{"formula": "IrTiSc", "sg": "P31m, no. 157", "case": "hafnium-for-titanium substitution, 1 in every 9 substituted", "xc": "r2SCAN", "substitution energy [eV]": 0.1}